DFT results

Formula, Space group, Case, Method, Result, measured
barium telluride (BaTe), No. 194, -, DFT (r2SCAN), calculated density 5.024 g/cm^3; mean nearest-neighbor separation 3.530 Å; a 4.842 Å; lattice parameter c 8.625 Å; avg. NN distance at the Te site (6 neighbors) 3.530 Å, BaTe (phase not stated): density 5.13 g/cm³ (cubic)
NbCuCo4, No. 216, -, DFT (r2SCAN), calculated density 8.931 g/cm^3; mean nearest-neighbor separation 2.479 Å; a 6.632 Å; avg. NN distance at the Cu site (16 neighbors) 2.780 Å, -
AgTeS, No. 1, -, DFT (PBEsol), calculated density 5.938 g/cm^3; mean nearest-neighbor separation 2.407 Å; a 6.523 Å; unit cell dimension b 6.684 Å; lattice parameter c 7.882 Å; average nearest-neighbor distance for sulfur atoms 2.053 Å, -
RbAgAsCl6, No. 5, -, DFT (r2SCAN), calculated density 2.837 g/cm^3; mean nearest-neighbor separation 2.496 Å; a 7.070 Å; unit cell dimension b 11.43 Å; lattice angle β of the conventional cell 94.52 deg, -
LiS, P-6m2, -, DFT (r2SCAN), calculated density 1.926 g/cm^3; mean nearest-neighbor separation 2.368 Å; a 3.938 Å; lattice parameter c 5.006 Å; avg. NN distance at the Li site (6 neighbors) 2.600 Å, -
Ga3Al4P6As, No. 160, -, DFT (r2SCAN), calculated density 3.301 g/cm^3; mean nearest-neighbor separation 2.372 Å; a 3.887 Å; lattice parameter c 66.65 Å; avg. NN distance at the As site (4 neighbors) 2.421 Å, -
ZrTeHCl, R3m, -, r2SCAN+D3(BJ), calculated density 5.316 g/cm^3; mean nearest-neighbor separation 2.440 Å; a 3.626 Å; lattice parameter c 21.00 Å; avg. NN distance at the Cl site (6 neighbors) 2.710 Å, -
Sc4SnO2Se, No. 187, -, DFT (r2SCAN), calculated density 5.308 g/cm^3; mean nearest-neighbor separation 2.414 Å; a 3.373 Å; lattice parameter c 13.01 Å; avg. NN distance at the O site (6 neighbors) 2.266 Å, -
V2W3N5, No. 187, -, DFT (r2SCAN), calculated density 12.56 g/cm^3; mean nearest-neighbor separation 2.127 Å; a 2.826 Å; lattice parameter c 13.83 Å; avg. NN distance at the V site (6 neighbors) 2.110 Å, -
zinc blende mercury telluride, -, under uniaxial strain of -0.5% in the [110] direction, DFT (r2SCAN), calculated density 7.666 g/cm^3; mean nearest-neighbor separation 2.847 Å; minimum distance from Te to its nearest neighbors 2.847 Å; largest Te–ligand distance in the first coordination shell 2.848 Å; mean transverse strain ε_trans 0.178 %, unstrained HgTe (F-43m): density 8.1 g/cm³
LaZrNi2Ge2, No. 164, -, DFT (r2SCAN), calculated density 7.418 g/cm^3; mean nearest-neighbor separation 2.610 Å; a 4.188 Å; lattice parameter c 7.260 Å; avg. NN distance at the Zr site (12 neighbors) 2.798 Å, -
Pt3Si, No. 140, -, DFT (r2SCAN), calculated density 17.29 g/cm^3; mean nearest-neighbor separation 2.493 Å; a 5.490 Å; lattice parameter c 7.818 Å; avg. NN distance at the Si site (12 neighbors) 2.769 Å, "a = 5.46, c = 7.86 Å (U3Si type); Pt3Si (phase not stated): density 17.549 g/cm³ (X-ray)"
Li2Ba2ZrSe5, No. 12, -, DFT (r2SCAN), calculated density 4.839 g/cm^3; mean nearest-neighbor separation 2.675 Å; a 14.17 Å; unit cell dimension b 4.198 Å; lattice parameter c 10.18 Å; lattice angle β of the conventional cell 118.6 deg, -
Li3Ta2BiO9, P-3m1, -, hybrid DFT (HSE06), calculated density 6.472 g/cm^3; mean nearest-neighbor separation 2.030 Å; a 5.549 Å; lattice parameter c 7.080 Å; avg. NN distance at the Li site (12 neighbors) 2.755 Å, -
wurtzite indium bismuthide, -, -, DFT (r2SCAN), calculated density 6.965 g/cm^3; mean nearest-neighbor separation 2.924 Å; a 4.769 Å; lattice parameter c 7.840 Å; shortest Bi nearest-neighbor distance 2.924 Å, -
SrCd2F6, No. 162, -, DFT (r2SCAN), calculated density 4.740 g/cm^3; mean nearest-neighbor separation 2.256 Å; a 5.825 Å; lattice parameter c 5.083 Å; avg. NN distance at the Cd site (6 neighbors) 2.234 Å, -
RbCdYCl6, No. 149, -, hybrid DFT (HSE06), calculated density 2.746 g/cm^3; mean nearest-neighbor separation 2.727 Å; a 6.921 Å; lattice parameter c 7.282 Å; mean Cl–neighbor distance (2 nearest neighbors) 2.650 Å, -
IrNiSn4, No. 123, -, DFT (r2SCAN), calculated density 9.690 g/cm^3; mean nearest-neighbor separation 2.709 Å; a 4.458 Å; lattice parameter c 6.258 Å; avg. NN distance at the Ir site (8 neighbors) 2.745 Å, -
Ge2Ga2Se5, R3m, -, rVV10, calculated density 5.291 g/cm^3; mean nearest-neighbor separation 2.620 Å; a 3.848 Å; lattice parameter c 49.89 Å; avg. NN distance at the Ga site (6 neighbors) 2.709 Å, -
Ba3In2As4, No. 12, -, DFT (r2SCAN), calculated density 5.478 g/cm^3; mean nearest-neighbor separation 2.885 Å; a 17.12 Å; unit cell dimension b 4.425 Å; lattice parameter c 8.004 Å; lattice angle β of the conventional cell 109.8 deg, -
WTi4, No. 12, -, DFT (r2SCAN), calculated density 7.439 g/cm^3; mean nearest-neighbor separation 2.653 Å; a 13.31 Å; unit cell dimension b 4.516 Å; lattice parameter c 2.842 Å; lattice angle β of the conventional cell 101.2 deg, -
ordered Sr0.75Ca0.25Cl2, No. 139, -, hybrid DFT (HSE06), calculated density 2.917 g/cm^3; mean nearest-neighbor separation 2.969 Å; a 6.938 Å; lattice parameter c 13.87 Å; avg. NN distance at the Cl site (10 neighbors) 3.283 Å, -
ordered Mg0.5Zn0.5InF3, No. 225, -, DFT (r2SCAN), calculated density 5.244 g/cm^3; mean nearest-neighbor separation 2.204 Å; a 8.188 Å; avg. NN distance at the In site (12 neighbors) 2.895 Å, -
RbYS2, No. 160, -, hybrid DFT (HSE06), calculated density 3.607 g/cm^3; mean nearest-neighbor separation 2.899 Å; a 4.043 Å; lattice parameter c 23.26 Å; avg. NN distance at the Rb site (6 neighbors) 3.346 Å, -